At the r²SCAN+rVV10 with HSE06 band edges level, C2/m As₂Te₃(201) with an Immm CsS(011) overlayer shows a valence offset (film less substrate) of 0.298 eV and a conduction offset (film less substrate) of 2.34 eV.

At the r²SCAN with HSE06 band edges level, an AuBe gate on a-ZrO₂ (remark: a learned potential made the glass; doubtful) shows a hole barrier of 3.95 eV.